[DFT (r2SCAN)] amorphous InGaZnO4 (cooled at 3 K/ps), O atom (bonded to 1 In, 1 Ga and 2 Zn; 2.93 Å from the defect) at interstitial H (charge -1; as H on metal; nearest metals Zn at 1.7 Å, In at 1.8 Å, In at 2.8 Å, Ga at 3.3 Å and Zn at 3.5 Å) (remark: not checked against measurements; a learned potential made the glass; usually not the lowest form at this charge; without the cell's charged background, about 0.2 eV higher per unit of positive charge; with the core hole its sign may differ): O 1s BE shift (initial state only) vs. mean O BE of the defect-free film = -0.63 eV, initial-state O 1s core-level binding energy shift relative to the same atom in the defect-free structure = 0.29 eV